Computed values

- YCBr [C2/m, monoclinic]: r²SCAN+D4 net magnetic moment 0.00 μB per atom
- Pd₉P(010) [Cm, monoclinic]: r²SCAN work function 4.56 eV
- CsPdTe [P21/c]: r²SCAN+rVV10 calculated least direct gap 0.40 eV
- Cd-doped GaSe (10^17.75 cm⁻³) grown at 650 °C with an anion share of 1: VASP (PBEsol with hybrid band edges) log10 of the holes per cm³ 16.61, acceptor level 0.177 eV, supersaturation 0.313 eV
- 2H-BP drift region with a thickness of 10 µm and a doping level of 2 × 10¹⁵ cm⁻³: VASP (PBE) (remark: an upper limit) log10 of the tunnelling current at breakdown -20 A/cm²
- W2N3 [P63/mmc]: r²SCAN volume 11.5 Å³ per atom
- H3CO–Si(NH)(O)–S–Si–H dimers at +1.1% strain: r²SCAN ΔSCF with a full core hole O 1s shift 0.50 eV, Si 2p shift of the left atom 2.60 eV
- solid solution of 5 mol% GaP in GaAs, Zn-doped at a level of 10^16 cm⁻³, grown under hydrogen (10^−2 bar, 700 °C, anion share 0) and thermally annealed at 500 °C: our DFT code (r²SCAN) supersaturation -1.01 eV
- bismuth cobaltite [P2₁/m, monoclinic]: r²SCAN+U volume 12.4 Å³ per atom
- GaTlF₆ [R3̄, rhombohedral]: PBEsol volume 13.7 Å³ per atom
- ThPbI₆ [R3̄, rhombohedral]: r²SCAN+rVV10 formation energy -1.11 eV per atom
- Rb₂TeF₆ [Fm3̄m, cubic]: r²SCAN+rVV10 volume 18.5 Å³ per atom